First-principles data

formula	space group	method	result
DyNi₉In₂	P4/mbm, No. 127	r²SCAN	dysprosium 5d occupation number per atom 2.3; centre of gravity of the occupied Dy 5d states with respect to the Fermi energy -2.83 eV; nickel 3d occupation number per atom 8.8; centre of gravity of the occupied Ni 3d states with respect to the Fermi energy -2.12 eV; indium 5s occupation number per atom 1.2; centre of gravity of the occupied In 5s states with respect to the Fermi energy -6.81 eV
BaV₁₀S₁₆	P1̄, No. 2	r²SCAN	magnetic moment per atom 0.29 Bohr magnetons per atom
La₂MgAg	P4/mmm, No. 123	r²SCAN	heat of formation -0.15 eV per atom
Y₂Pd₆Si	R3̄m, No. 166	r²SCAN	main component Vzz of the EFG tensor at Si -3.19 ×10²¹ V/m²; quadrupole asymmetry parameter for silicon 0.00
CaY₂Cu₂AgIn₃	Amm2, No. 38	r²SCAN	main component Vzz of the EFG tensor at Cu 4.31 ×10²¹ V/m²; quadrupole asymmetry parameter for copper 0.10; abs(CQ) for Cu 22.9 MHz; highest nuclear quadrupole resonance frequency of copper 11.5 MHz; main component Vzz of the EFG tensor at Ag 3.93 ×10²¹ V/m²; quadrupole asymmetry parameter for silver 0.34
Zr2Ir2BiSb	Pm	r²SCAN	zirconium 4d occupation number per atom 3.0; occupied Zr 4d band center relative to the valence band maximum -2.14 eV; iridium 5d occupation number per atom 8.1; occupied Ir 5d band center relative to the valence band maximum -2.70 eV; bismuth 6s occupation number per atom 1.6; occupied Bi 6s band center relative to the valence band maximum -11.53 eV
La2Mg16Pd	R3m	r²SCAN	mean Bader charge on lanthanum atoms 1.17 e; mean Bader charge on palladium atoms -2.78 e
Cs₂PuO₄	I4/mmm, No. 139	HSE06	calculated E_gap 2.53 eV